Formula & Symmetry & Case & Method & Result \\
\hline
V7Mo & #139 & - & PET-OMat-S (machine-learned potential) & wavenumber of the lowest-lying optical phonon at the Brillouin zone centre (negative if imaginary) 133.1 1/cm \\
TaMoAu2 & #65 & - & DFT (PBEsol) & wavenumber of the lowest-lying optical phonon at the Brillouin zone centre (negative if imaginary) 61.19 1/cm \\
Ba2SrCaCu & P4/mmm & - & PET-OMat-S (machine-learned potential) & wavenumber of the lowest-lying optical phonon at the Brillouin zone centre (negative if imaginary) 35.28 1/cm \\
HgInAlTe4 & I-4 & - & PET-MAD-S 1.6 (machine-learned potential) & wavenumber of the lowest-lying optical phonon at the Brillouin zone centre (negative if imaginary) 40.55 1/cm; mean κ_lat (T = 300 K) 1.830 W m⁻¹ K⁻¹; basal-plane (⊥ c) lattice thermal conductivity at T = 300 K 1.829 W m⁻¹ K⁻¹; phonon thermal conductivity along the c-axis at 300 K 1.831 W m⁻¹ K⁻¹; mean phonon thermal conductivity κ_ph at 300 K, excluding phonon-isotope scattering 1.843 W m⁻¹ K⁻¹ \\
Sn2GeSi5 & #156 & biaxially strained by -0.8% in the (0001) plane & hybrid DFT (HSE06) & wavenumber of the lowest-lying optical phonon at the Brillouin zone centre (negative if imaginary) 49.78 1/cm \\
CO2 & R-3m & at 6 GPa & DFT (LDA) & wavenumber of the lowest-lying optical phonon at the Brillouin zone centre (negative if imaginary) 262.8 1/cm \\
Zr2InAs & #160 & - & DFT (PBEsol) & wavenumber of the lowest-lying optical phonon at the Brillouin zone centre (negative if imaginary) 81.63 1/cm \\
Ni3In2Ge & #191 & biaxially strained by -0.8% in the (11-20) plane & DFT (r2SCAN) & wavenumber of the lowest-lying optical phonon at the Brillouin zone centre (negative if imaginary) -39.02 1/cm \\
Cd6SSeTe4 & #156 & - & DFT (PBEsol) & wavenumber of the lowest-lying optical phonon at the Brillouin zone centre (negative if imaginary) 18.65 1/cm; mean κ_lat (T = 300 K) 3.042 W m⁻¹ K⁻¹; basal-plane (⊥ c) lattice thermal conductivity at T = 300 K 3.354 W m⁻¹ K⁻¹; mean phonon thermal conductivity κ_ph at 300 K, excluding phonon-isotope scattering 3.074 W m⁻¹ K⁻¹ \\
MgCd2Zn3O6 & #146 & - & DFT (PBEsol) & wavenumber of the lowest-lying optical phonon at the Brillouin zone centre (negative if imaginary) 61.36 1/cm \\
GeSiCSn & #160 & - & DFT (PBEsol) & wavenumber of the lowest-lying optical phonon at the Brillouin zone centre (negative if imaginary) 86.69 1/cm \\
InP (indium phosphide) & - & biaxially strained by -2% in the (110) plane & GFN1-xTB (tight binding) & wavenumber of the lowest-lying optical phonon at the Brillouin zone centre (negative if imaginary) 341.4 1/cm \\
Sn7Se2Te5 & #12 & +4.5% shear, axes [100] and [010] & PET-OMAD-S (machine-learned potential) & wavenumber of the lowest-lying optical phonon at the Brillouin zone centre (negative if imaginary) -31.59 1/cm \\
RbNaCdF6 & #149 & +3% shear, axes [11-20] and [0001] & DFT (PBEsol) & wavenumber of the lowest-lying optical phonon at the Brillouin zone centre (negative if imaginary) 42.69 1/cm \\
RbAu3Si & #160 & biaxially strained by +0.5% in the (11-20) plane & hybrid DFT (HSE06) & wavenumber of the lowest-lying optical phonon at the Brillouin zone centre (negative if imaginary) 43.13 1/cm \\
La2ScSn2 & Immm & - & PET-OMAD-S (machine-learned potential) & wavenumber of the lowest-lying optical phonon at the Brillouin zone centre (negative if imaginary) -41.40 1/cm \\